{"formula": "hydrogen-terminated silicon (100)-(2×1) with one hydrogen atom at each end of every dimer", "case": "band of the antisymmetric C-H stretch of CH3 bonded to O (the lower in wavenumber of 2 such; 2 modes per cell) at the reacting site after the step Si-H* + Si(nPr)(OMe)3 → Si-Si(nPr)(OMe)2* + MeOH, cell area 1.2 nm²", "xc": "DFT (PBEsol)", "remark": "not checked against measurements; the product may have lower forms", "infrared intensity (per cell, field normal to the surface) [km/mol]": 3.2}
{"formula": "Si-site B complexed with H in the vicinity of the Si(001)–Si4O5N2 interface", "case": "Si side of interface 1, d = 3.5 Å", "xc": "DFT (r2SCAN)", "remark": "one site in one model; shallow levels aren't counted", "stable charge across the gap of Si [e]": 0.00}
{"formula": "m-hafnia", "case": "W interstitial (W_i), net spin moment: 1 μB for charge +3, 0 μB for charge +2", "xc": "DD-r2SCAN", "remark": "the host also self-traps holes; such barriers missed their lab check, and real ones can be far lower", "Marcus capture barrier (hole capture at charge +2) [eV]": 2.21}
{"formula": "reaction Al(N(CH3)2)3Cl* → Al(N(CH3)2)3* + Cl* on Al/Cu-terminated θ-CuAl2(101)", "xc": "harmonic transition-state theory on RPBE//rev-vdW-DF2", "remark": "the surface itself rearranges", "log10 of the forward rate constant in s⁻¹ (200 °C)": 8.3, "log10 of the forward rate constant in s⁻¹ (300 °C)": 9.3, "log10 of the forward rate constant in s⁻¹ (400 °C)": 10.0}
{"formula": "elementary step Al(CH3)3* → Al(CH3)2* + CH3* on IrAl(110) (Al/Ir termination) precovered with 9.8 F per nm²", "case": "surface cell area 1.02 nm²", "xc": "harmonic transition-state theory on rev-vdW-DF2", "remark": "this method missed its lab check on clean surfaces' barriers; the surface itself rearranges; an adsorbed state may be short-lived; the layer rearranges into a higher form than its reference, and a lower one may exist; the layer has a lower arrangement that the search missed; the search may have missed a lower arrangement of the layer; may include a further rebuilding of the surface; an earlier saddle may be higher", "log10 of the backward rate constant in s⁻¹ (300 °C, per site at unit coverages)": 5.1}
{"formula": "diamond-cubic germanium", "sg": "Fd-3m", "case": "substitutional Mg (Mg_Ge), at the measured lattice, charge -1, spin 1/2, about Cs symmetry, nucleus: Mg with 4 Ge at 2.51 to 2.57 Å, part of the defect, 2.57 Å from the atom with the most spin", "xc": "PBEsol on HSE06 geometries", "remark": "not fully relaxed; probably depends on the cell's size; sensitive to the k-mesh; the isotropic part lacks core polarization", "isotropic ²⁵Mg hyperfine coupling a [MHz]": -0.46, "axial ²⁵Mg hyperfine coupling b (A∥ = a + 2b) [MHz]": -1.32}
{"formula": "indium zinc oxide (amorphous, 5 In per 1 Zn)", "case": "O atom (bonded to 4 In; 2.75 Å from the defect) at an O vacancy holding two H (charge 0; as two H on metals; the missing O was bonded to 2 In and 1 Zn; nearest metals Zn at 1.9 Å, In at 2.2 Å, In at 2.4 Å, Zn at 3.2 Å and In at 3.4 Å)", "xc": "LAK on r2SCAN geometries", "remark": "such values missed their lab check; a learned potential made the glass; the structure isn't a minimum in HSE06", "quadrupole coupling C_Q of ¹⁷O [MHz]": 3.15}
{"formula": "TiTaN2", "sg": "I4_1/amd", "case": "Ti-site In (In_Ti), ordered phase of the alloy", "xc": "PBEsol on r2SCAN geometries", "remark": "not checked against measurements", "solution energy (against bulk In and bulk Ti) [eV]": 5.99}